First-principles data

formula; space group; functional; result
orthorhombic NbFeB; Pnma, No. 62; r²SCAN; "magnetic moment at the Nb site -0.06 Bohr magnetons; magnetic moment at the Fe site 2.06 Bohr magnetons; magnetic moment at the B site -0.05 Bohr magnetons"
orthorhombic YAgGa2; Cmcm, No. 63; r²SCAN; "mean Bader atomic volume of yttrium 16.2 Å^3; mean Bader atomic volume of silver 21.7 Å^3; mean Bader atomic volume of gallium 19.7 Å^3"